Calculated properties

| Formula | Space group | Case | Method | Remark | Result |
|---|---|---|---|---|---|
| amorphous oxide with a metal composition of In:Ga:Zn = 2:1:1 | - | O atom (bonded to 4 In; 2.96 Å from the defect) at interstitial H (charge -1; as a hydroxyl; nearest metals Ga at 2.4 Å, In at 2.7 Å, In at 2.7 Å, In at 2.8 Å and In at 2.8 Å) | r2SCAN | such values missed their lab check; a learned potential made the glass; metals trap two of the electrons, and in HSE06 such forms are almost never as stable as charge +1 | quadrupole coupling C_Q of ¹⁷O 2.11 MHz; field-gradient asymmetry η 0.79 |
| the reaction Al(CH3)2Cl* → Al(CH3)Cl* + CH3* on Al/Ni-terminated NiAl(110) precovered with 12.8 Al per nm² | - | 0.94 nm² cell | optB88-vdW//rev-vdW-DF2 | the same calculation in rev-vdW-DF2 missed its lab check on clean surfaces' barriers | activation barrier from the adsorbed reactant 0.16 eV; energy of the transition state relative to the gas-phase reactant -1.12 eV; energy of the transition state less that on the clean surface, both relative to the gas -0.20 eV |
| 2L-SnS2 (antiparallel, AbC AcB → AbC BaC sliding) | - | under a vertical pressure of 2 GPa, sites lettered from the bottom, anions in capitals | LDA | not checked against measurements | energy of a shear domain wall (Frenkel-Kontorova model) 1.169 eV/nm; energy of a tensile domain wall (Frenkel-Kontorova model) 1.897 eV/nm; width of a tensile domain wall (Frenkel-Kontorova model) 3.69 nm |
| OH-terminated a-MoO3 (4.1 OH/nm²) as a model for molybdenum native oxide | - | reaction aniline → C6H7N(H)* (in which the surface's O-H bond parts, with what it took from the surface in brackets), 1.46 nm² cell | r2SCAN+rVV10 | one patch of a glass that a learned potential made | length of the new N-H bond in the product 1.08 Å |
| amorphous InGaZnO4 (cooled at 270 K/ps) | - | 24 In atoms, defect-free, quenched sample 2 | HSE06 on r2SCAN geometries | such values missed their lab check, which had only other elements; a learned potential made the glass | mean size of the quadrupole coupling C_Q of ¹¹⁵In (over all) 235 MHz; mean size of the quadrupole coupling C_Q of ¹¹⁵In (over the 11 bonded to 5 O) 241 MHz; mean size of the quadrupole coupling C_Q of ¹¹⁵In (over the 12 bonded to 6 O) 225 MHz |
| dissociative electron capture by gaseous Mo(CO)2(PF3) to form the Mo(CO)(PF3)⁻ anion and neutral CO | - | - | B2GP-PLYP-D3(BJ)//ωB97X-D3(BJ) | not checked against measurements | thermochemical threshold energy at 0 K 1.29 eV |
| missing oxygen atom in the amorphous Ga2O3 network | - | 180-atom sample no. 2 | r2SCAN | a learned potential made the glass; not checked against measurements | long-range migration barrier from the deepest site (charge +2) 1.85 eV |
| Ta2AlC | #194 | - | optB86b-vdW on r2SCAN geometries | - | energy of formation (against diamond) -0.57 eV/atom |
| baddeleyite-type HfO2 | - | C(O) center, threefold O site, charge -2, no free-carrier scattering, 1e20 defects/cm³, averaged over directions | HSE06 (partly with r2SCAN force constants) + T-matrix and Boltzmann transport | the same calculation in r2SCAN missed its lab check on dopants that give free carriers; the defect's scattering is probably a little low; the host's anharmonic force constants fit less well than usual | reduction of the lattice thermal conductivity at 300 K 16 %; added thermal resistivity at 300 K 15 m K/kW |
| Ti(N(CH3)2)(NH2)* → Ti(NH2)* + N(CH3)2* on the N/Ti-terminated TiN(100) surface | - | - | rev-vdW-DF2 | this method missed its lab check | activation barrier from the adsorbed reactant 2.00 eV |
| the reaction 2 PtCl2(CO)2(g) + 8 SiHCl3(g) → Pt2Si(s) + 7 SiCl4(g) + 4 CO(g) + 4 H2(g) | - | - | r2SCAN+rVV10//rev-vdW-DF2 | this method missed its lab check, putting depositions too far uphill | electronic reaction energy -3.05 eV; reaction free energy with each gas at 1 bar (200 °C) -5.69 eV; reaction free energy with each gas at 1 bar (300 °C) -6.16 eV; reaction free energy with each gas at 1 bar (400 °C) -6.63 eV |
| interstitial H near the interface of Si3N4 on Si(001) | - | 8.5 Å into the Si from interface 1, bonded to 2 Si at charge +1, bonded to 1 Si at charge -1 | HISS | one site in one model; shallow levels aren't counted | stable charge with the Fermi level at the VBM of Si 1 e; stable charge with the Fermi level at the CBM of Si -1 e |
| gas-phase dissociative ionization e⁻ + Nb(NtBu)(NEt2)3 → Nb(NEt2)3 + NtBu⁺ (rearranged) + 2 e⁻ | - | - | PBE0-D3(BJ)//ωB97X-D3(BJ) | not checked against measurements | thermochemical threshold energy at 0 K 11.42 eV |
| bixbyite In2O3 | - | Fe(In) center, on the In site with 6 O neighbours at a mean 2.19 Å, net spin 4 μB at charge +1 and 5 μB at charge 0 | HISS | this method missed its lab check | transition level above valence band (+1/0) 0.80 eV; transition level below conduction band (+1/0) 2.74 eV |
| Si dangling bond (two Si and one O back bonds) near the interface of Al-doped HfO2/SiO2/Si(001) | - | 0.5 Å into the Si from interface 4, the lower (001) face of Si against SiO2 | TASK | one site in one model; the same calculation in HSE06 failed its lab check | transition level above valence band of Si (0/-1) 0.88 eV |
| the reaction MoI* → Mo* + I* on Mo(110) precovered with 14.3 Si per nm² | - | 1.12 nm² cell | r2SCAN+rVV10//rev-vdW-DF2 | the same calculation in rev-vdW-DF2 missed its lab check on clean surfaces' barriers; the surface itself rearranges; the layer rearranges into a higher form than its reference, and a lower one may exist | reverse activation barrier from the separately adsorbed products 0.00 eV; energy of the transition state less that on the clean surface, both relative to the gas 0.10 eV |